* Co2NiPd in P4/nmm: r2SCAN magnetic polarization J 1.20 T, DOS spin polarization at EF -63 %
* Pd2Pt3 in I4/mmm: r2SCAN magnetic polarization J 0.25 T, DOS spin polarization at EF -29 %
* Na2BaCoV2O8 in P-3: r2SCAN+U magnetic polarization J 0.19 T
* tetragonal Fe₄Ni₅Rh₄ in I4/m, tetragonal: r2SCAN magnetic polarization J 1.44 T, DOS spin polarization at EF -24 %
* monoclinic NiPd₆Pt₂ in C2/m, monoclinic: r2SCAN magnetic polarization J 0.30 T, DOS spin polarization at EF -39 %
* Sr6IrZn2 in P21/c: r2SCAN magnetic polarization J 0.011 T, DOS spin polarization at EF -3 %
* cubic FeNiRuGe in F4̄3m, cubic: r2SCAN magnetic polarization J 0.93 T, DOS spin polarization at EF -57 %
* Ni2PdCu in P4/mmm: r2SCAN magnetic polarization J 0.39 T, DOS spin polarization at EF -60 %